Calculated properties

## NiAs-type MnTe, Te_i⁰ center, periodic cell with 36 atoms
PBEsol results
electronic DOS in a window of about ±0.4 eV centered on the Fermi energy: 0.305 states/eV per atom
spin polarisation near the Fermi level: -1.60 %
total spin magnetic moment of the cell: 0.116 μ_B
largest local spin magnetic moment μ_spin: 4.061 μ_B

## Hf2CO [R-3m, No. 166], Ti_Hf center, 1 out of 14
PBEsol results
electronic DOS in a window of about ±0.4 eV centered on the Fermi energy: 0.284 states/eV per atom

## Co3Ni3Cd2N2 [Pmmm, No. 47], O_N center (next to 4 Co and 2 Ni), 25% O doping
PBEsol results
electronic DOS in a window of about ±0.4 eV centered on the Fermi energy: 0.845 states/eV per atom
spin polarisation near the Fermi level: -46.41 %
total spin magnetic moment of the cell: 7.038 μ_B
largest local spin magnetic moment μ_spin: 1.032 μ_B

## rock-salt HfC [Fm-3m], Cl substituting for C, 1 in 16
PBEsol results
electronic DOS in a window of about ±0.4 eV centered on the Fermi energy: 0.205 states/eV per atom

## Z phase (NbCrN), Cu_Cr center, doped with 12.5% copper and biaxially strained by -1.2% in the (001) plane
LDA results
electronic DOS in a window of about ±0.4 eV centered on the Fermi energy: 0.445 states/eV per atom

## MgPt3N3F3 [Pm, No. 6]
PBEsol results
electronic DOS in a window of about ±0.4 eV centered on the Fermi energy: 0.334 states/eV per atom

## Hf5CN4 [R-3m, No. 166], V_Hf⁰ center (site 3 of 3), periodic cell with 30 atoms
LDA results
electronic DOS in a window of about ±0.4 eV centered on the Fermi energy: 0.235 states/eV per atom

## NbW2GeSi5 [Cm], neutral Ge-on-W antisite (next to 2 Ge and 8 Si), 27-atom cell
PBE results
electronic DOS in a window of about ±0.4 eV centered on the Fermi energy: 0.253 states/eV per atom